* trigonal PdRbCsC2 in P3m1, trigonal: MS0 formation enthalpy 0.01 eV per atom
* orthorhombic VZr2HfS8 in C222, orthorhombic: MS1 formation enthalpy -1.29 eV per atom
* orthorhombic Al2GaIn3As6 in C222, orthorhombic: AM05 (remark: doubtful: it includes the strain energy of another functional's geometry) formation enthalpy -0.30 eV per atom
* Au2Ag2Sn in C2/c: PET-OMat-S (machine-learned potential) formation enthalpy -0.09 eV per atom
* orthorhombic SnPb2S3 in Immm, orthorhombic, started as Imm2: PBEsol formation enthalpy -0.53 eV per atom
* tetragonal InAlPt2Ta2 in P-4m2, tetragonal: SevenNet-l3i5 (machine-learned potential) formation enthalpy -0.50 eV per atom
* tetragonal NiRh4Hf3 in P4/mmm, tetragonal: PBEsol formation enthalpy -0.72 eV per atom
* CuZnScSe3 in Cm: MACE-MPA-0 (machine-learned potential) formation enthalpy -0.84 eV per atom
* monoclinic Zn2RbI5 in C2, monoclinic: HSE06 formation enthalpy -1.05 eV per atom
* tetragonal titanium monoboride (TiB) in I4_1/amd, tetragonal: PBEsol formation enthalpy -0.87 eV per atom [measured: TiB (Pnma): formation enthalpy -167.2 kJ/mol (SHS calorimetry)]
* monoclinic V4W2NbTa2 in C2/m, monoclinic: r2SCAN formation enthalpy 0.00 eV per atom
* FeIn4 in Im-3m: PBEsol formation enthalpy 0.07 eV per atom
* InAlAsSb in P4/mmm: r2SCAN formation enthalpy -0.02 eV per atom
* Cd5S2Se2Te in C2/m: OFR2 (remark: doubtful: it includes the strain energy of another functional's geometry) formation enthalpy -0.55 eV per atom
* trigonal Al4Ga4TeSe7 in P3m1, trigonal: LDA (remark: doubtful: it includes the strain energy of another functional's geometry) formation enthalpy -0.57 eV per atom
* rhombohedral Ga3InP3As in R3m, rhombohedral: r2SCAN formation enthalpy -0.42 eV per atom
* rhombohedral Hg4Mg3STe6 in R3m, rhombohedral: MACE-MPA-0 (machine-learned potential) formation enthalpy -0.50 eV per atom
* orthorhombic C6H4IN3 in Fdd2, orthorhombic: rVV10 formation enthalpy 0.06 eV per atom
* tetragonal PdNb2 in P4/nmm, tetragonal: PBEsol formation enthalpy -0.23 eV per atom
* monoclinic C2H6Hg in P2_1/c, monoclinic: r2SCAN+D3(BJ)-ATM+SOC formation enthalpy -0.07 eV per atom
* rhombohedral TlAgO2 in R-3m, rhombohedral: LDA formation enthalpy -0.67 eV per atom
* trigonal Ti4S5Se2Te in P3m1, trigonal: r2SCAN+D3(BJ) formation enthalpy -1.25 eV per atom
* tetragonal IrSc2Mg in P4/mmm, tetragonal: revTPSS formation enthalpy -0.52 eV per atom
* Ti3Au3Zn3Al2Ga in P-1: r2SCAN+SOC (remark: doubtful: it includes the strain energy of another functional's geometry) formation enthalpy -0.42 eV per atom